Calculations on Pt4Rh3Cr2 (C2/m, #12) with r²SCAN yield a states at the Fermi level of 1.11 per eV per atom.

Calculations on Ca3AlP3 (Pnma) with r²SCAN yield a distance to the next valence band of 0.00 eV.

With r²SCAN, we obtain for SnRhF6 (P-1, #2) an effective density of valence states at 300 K of 1.6e+20 per cm³, a distance to the next valence band of its spin of 0.43 eV and a distance to the valence top of the other spin of 0.26 eV.

Calculations on IrRh9V2 (P4/mmm, #123) with r²SCAN yield an energy of formation of -0.26 eV per atom.

With r2SCAN+rVV10, we obtain for KAuTe (P63/mmc) a bulk over shear modulus of 1.87, a longitudinal sound speed of 2.97 km/s, a transverse sound speed of 1.66 km/s, a mean sound speed of 1.85 km/s, a Debye temperature of 176 K and a minimum lattice thermal conductivity of 0.36 W/(m K).

With r²SCAN, we obtain for ordered Hf2In0.5Al0.5 (C2/m, #12) a shear modulus of 55.7 GPa, a Young's modulus of 143 GPa, a Poisson ratio of 0.29, a density of 11.4 g/cm³, a hydrostatic bulk modulus of 111 GPa and a universal anisotropy index of 2.1.

Calculations on SrBaNI (R-3m, #166) with r2SCAN+rVV10 yield a field gradient Vzz (Ba) of -1.67 ×10²¹ V/m², a field gradient's asymmetry (Ba) of 0.00, a quadrupole coupling size (Ba) of 9.51 MHz, a highest NQR line (Ba) of 4.75 MHz, a field gradient Vzz (Sr) of 4.44 ×10²¹ V/m² and a field gradient's asymmetry (Sr) of 0.00.

Calculations on CrCa2H6 (Fm-3m, #225) with r²SCAN yield a field gradient Vzz (Ca) of -0.96 ×10²¹ V/m², a field gradient's asymmetry (Ca) of 0.00, a quadrupole coupling size (Ca) of 0.951 MHz, a highest NQR line (Ca) of 0.204 MHz, a field gradient Vzz (Cr) of 6.31 ×10²¹ V/m² and a field gradient's asymmetry (Cr) of 0.00.